reaction in water in which HO2⁻ oxidizes the Si–Ge bond of Si(OSiH3)(GeH3)2-GeH3 (a molecular model of SiGe underneath its native oxide), 3 further explicit waters, etchant at 1 mol/L, multistep oxidation
functional: ωB97M-V/SMD//B3LYP-D4
remark: this method missed its lab check; rough, as its top isn't a saddle; ωB97M-V's barriers for Ge and SiGe are far above those from measured etch rates
free energy of activation ΔG_act (25 °C, max. rise from reactants or any prior minimum): 24.5 kJ/mol
per-bond log10 TST rate (rate in s⁻¹) for 1 M etchant at T = 25 °C: 8.5

bare Mo(110), reaction AlMe2(OiPr) → AlMe2* + OiPr* (AlMe2(OiPr) = isopropoxodimethylaluminium), 1.12 nm² cell, gas at 10 Pa
functional: transition-state theory on r2SCAN+rVV10
remark: this method missed its lab check on sticking probabilities; a lower path may exist; other bonds change too; the product can fall back, so it assumes a further step that takes 1 s; with estimated vibrations
log₁₀ of the net reaction rate per surface site (s⁻¹) at 150 °C, side reactions ignored: -0.1
log₁₀ of the net reaction rate per surface site (s⁻¹) at 250 °C, side reactions ignored: -0.1
log₁₀ of the net reaction rate per surface site (s⁻¹) at 350 °C, side reactions ignored: -0.1
log₁₀ of the net reaction rate per surface site (s⁻¹) at 450 °C, side reactions ignored: 0.0

monoclinic (P21/c) ZrO2 with Gd on 6.25% of the cation sites and compensating vacancies on 1.56% of the O sites, clamped to the polar phase's (001) plane at -1% biaxial strain, in its own lowest orientation, one quasi-random Zr30Gd2O63 cell
functional: r2SCAN meta-GGA
remark: not checked against measurements
energy above the polar Pca2_1 film: -25.0 meV per formula unit

InGaZnO4 (amorphous), O atom (bonded to 2 In and 2 Ga; 2.48 Å from the defect) at an O vacancy holding one H (charge -1; as H on metal; the missing O was bonded to 1 In, 1 Ga and 1 Zn; nearest metals In at 1.8 Å, Zn at 1.9 Å, Ga at 2.1 Å, In at 2.7 Å and In at 3.5 Å)
functional: r2SCAN meta-GGA
remark: such values missed their lab check; a learned potential made the glass; it may ionize in a larger cell; metals trap two of the electrons, and in HSE06 such forms are almost never as stable as charge +1; the sign means little, as η is near 1
¹⁷O quadrupole coupling C_Q (eQV_zz/h): 3.25 MHz
EFG tensor asymmetry: 0.91

HfO2 (polar orthorhombic Pca2₁) doped with Yb on 6.25% of the cation sublattice and charge-balanced by vacancies on 1.56% of O sites, stress-free, one quasi-random Hf30Yb2O63 cell
functional: HSE06 hybrid DFT
mean static k value at fixed strain: 20.7
static dielectric constant along the long a axis at fixed strain: 18.3
clamped static relative permittivity along b: 22.0
clamped static relative permittivity along the polar axis c: 21.9

near-surface O out-diffusion in Pd(100), 1.6 O atoms/nm², from its most stable site up to 2.15 Å deep to that on the surface
functional: RPBE + harmonic transition-state theory on rescaled rev-vdW-DF2 geometries and vibrations
decadic logarithm of the 200 °C rate coefficient in s⁻¹: 12.6
decadic logarithm of the 300 °C rate coefficient in s⁻¹: 12.7
decadic logarithm of the 400 °C rate coefficient in s⁻¹: 12.8

α-Al2O3 (space group R-3c), As on Al's site, charge -2, As relaxed off the site, no free-carrier scattering, 1e20 defects/cm³
functional: r2SCAN + T-matrix and Boltzmann transport
remark: this method missed its lab check on dopants that give free carriers; the defect's scattering is probably a little low
lattice thermal conductivity perpendicular to the c axis at 300 K: 25.5 W m⁻¹ K⁻¹
lattice thermal conductivity along the c axis at 300 K: 25.7 W m⁻¹ K⁻¹

α-MoSi2 (space group I4/mmm), Cd on Mo's site
functional: DFT (PBEsol)
remark: not checked against measurements
relaxation volume ΔV_rel: 9.0 Å³
slope of the defect formation energy versus biaxial strain in the (001) plane (tensile positive): -252 meV/%
∂E_form/∂ε for [100] uniaxial loading with free lateral relaxation, tensile strain positive: -93 meV/%

a-GaZnO (Ga:Zn = 1:5), Zn atom (bonded to 4 O; 3.82 Å from the defect) at interstitial H (charge -1; as a hydroxyl; nearest metals Zn at 2.5 Å, Zn at 2.6 Å, Zn at 2.7 Å, Zn at 3.0 Å and Zn at 3.0 Å)
functional: r2SCAN meta-GGA
remark: such values missed their lab check; a learned potential made the glass; it may ionize in a larger cell; metals trap two of the electrons, and in HSE06 such forms are almost never as stable as charge +1
C_Q(⁶⁷Zn): 29.5 MHz
EFG tensor asymmetry: 0.34

SiFClBr⁻ formation by electron attachment to gas-phase SiFClBr2 with loss of a neutral bromine atom
functional: CCSD(T)//ωB97X-D3(BJ)
remark: not checked against measurements
minimum energy thermochemically required for the reaction at 0 K: 1.09 eV

*SiHF3 → *SiHF2 + *F on CoSi2(111) (Si-terminated)
functional: RPBE//rev-vdW-DF2
remark: not checked against measurements
reaction energy E_rxn, non-interacting separate adsorbates: -0.01 eV

amorphous In-Ga oxide (In:Ga = 1:5), O atom (bonded to 3 Ga at 1.86 to 1.93 Å) (the lower in coupling of 2 such), defect-free, quenched sample 1
functional: r2SCAN with semicore states
remark: such values missed their lab check; a learned potential made the glass
¹⁷O quadrupole coupling C_Q (eQV_zz/h): 5.53 MHz

reaction Ta(CO)* → Ta* + CO* on N-terminated ε-TaN(10-11)
functional: RPBE//rev-vdW-DF2
remark: the top lies below the separated reactants or products
reaction barrier measured from the adsorbed reactant: 0.72 eV

bare W(110), reaction Ru(tmm)(CO)3 → C7H5O3Ru* + H* (by C-H scission; Ru(tmm)(CO)3 = tricarbonyl(trimethylenemethane)ruthenium) at a full inhibitor layer of aniline (bound by aniline → C6H6N* + ½ H2; 2.0 per nm²), less one molecule per cell,, 1.48 nm² cell
functional: r2SCAN+rVV10
Bader charge of the reacting C atom at the transition state: -0.60 e
Bader charge of the reacting H atom at the transition state: -0.17 e

silicon (100) surface, initially bare with p(2×2) buckled dimers, with 10.2 × 10¹⁴ H atoms/cm² adsorbed, reaction H(g) → H(surface), 1.18 nm² cell
functional: rev-vdW-DF2//r2SCAN+rVV10
remark: r2SCAN+rVV10 missed its lab check on metals; a rebuilt layer, which a real surface needn't reach
cumulative average reaction energy up to this coverage, starting from zero: -3.09 eV

gaseous TeI
functional: PBE0-D3(BJ)
remark: spin-orbit coupling is treated only roughly
coordination bond length Te-I, central atom to ligand: 2.644 angstrom
IAO partial charge of the central Te atom: 0.04 e
Bader partial charge on the Te centre: 0.16 e

isolated H2O molecule on defect-free, free-standing hexagonal bilayer SiO2
functional: RPBE-D3(0) on r2SCAN+rVV10 geometries
remark: r2SCAN+rVV10 missed its lab check on the few such cases measured
adsorption energy E_ads in the physisorbed state (negative when bound): -0.167 eV
energy of the local minimum inside the opening referenced to the gas-phase species: -0.21 eV

clean β-Si3N4(0001), etch step *NH2 + *NH → *N + NH3(g) (NH3 forming from NH2 and a neighbouring NH; once the site has reacted with 3 HCl), 1.50 nm² cell
functional: RPBE//r2SCAN+rVV10
remark: not checked against measurements; the surface is metastable, as it has a lower form
energy of the desorbed gaseous product relative to its adsorbed state: 1.07 eV

Cl⁻ production by DEA to gas-phase TaCl2(OH) with TaCl(OH) as the neutral fragment
functional: r2SCAN-D4//ωB97X-D3(BJ)
remark: not checked against measurements; a ground state's spin is unsure
minimum energy thermochemically required for the reaction at 0 K: 1.39 eV

NH2(ads) on Ir(111)
functional: rev-vdW-DF2
q_Bader(ads): -0.20 e
work function shift on adsorption at 1 adsorbate per 1.03 nm²: -0.59 eV
top harmonic vibrational frequency of the adsorbed species: 3424 1/cm

orthorhombic copper germanium selenide (space group Imm2), r2SCAN structure, axes a < c < b
functional: LAK + Boltzmann transport with a constant mean free path
remark: the same calculation in r2SCAN missed its lab check; its Fermi surface is small, so slight doping could change this greatly; it has a gap, or nearly one, in some functional, so may be no metal; a component's sign depends on the scattering that is assumed; so anisotropic that a polycrystal's value can lie far from the mean
295 K ordinary Hall coeff. (low field, B along a, − for electrons, + for holes): -173 ×10⁻¹⁰ m³/C
295 K ordinary Hall coeff. (low field, B along b, − for electrons, + for holes): 104 ×10⁻¹⁰ m³/C
low-field ordinary RH (295 K, H ∥ c): -147 ×10⁻¹⁰ m³/C
ordinary Hall coefficient R0 in the weak-field limit at 295 K, averaged over directions (negative for electron-like carriers): -71.8 ×10⁻¹⁰ m³/C

SiCl2I/TiSi(210) adsorption system (Si-terminated surface, crystal axes chosen so that b < c < a)
functional: rev-vdW-DF2
remark: this method missed its lab check; some starts fell apart, so it may be short-lived
formation energy w.r.t. HCl(g) + SiH4(g) + HI(g) + H2(g): -4.18 eV

Si0.5Ge0.5(100), with OH on each dimer's Si and H on its Ge, on alternate sides of the row, band of the bend of GeH bonded to Ge and two Si (4 modes per cell), 1.2 nm² cell
functional: r2SCAN+rVV10
remark: one random arrangement of the alloy
harmonic frequency ω of the band's lowest-frequency mode: 547 1/cm
position of the band's highest-lying mode in the harmonic approximation: 568 1/cm

gaseous GaMe2(OCH2CF3), name: dimethyl(2,2,2-trifluoroethoxo)gallium
functional: ωB97X-D3(BJ)
central atom–ligand distance d(Ga–C): 1.957 angstrom
interatomic distance d(Ga-O): 1.820 angstrom
C-Ga-C bond angle: 133 deg
narrowest C–Ga–O angle: 112 deg
maximum C-Ga-O angle: 115 deg